r2SCAN on HSE06 geometries gives Na on Zn's site next to a vacancy of O in wurtzite ZnO [P63mc] (charge 0, spin 1/2, about Cs symmetry, nucleus: Zn with 3 O at 1.93 Å, 3.36 Å from the atom with the most spin) (remark: this charge is never the stable one; the isotropic part lacks core polarization) an isotropic ⁶⁷Zn hyperfine coupling a of 63.4 MHz and an axial ⁶⁷Zn hyperfine coupling b (A∥ = a + 2b) of 5.75 MHz.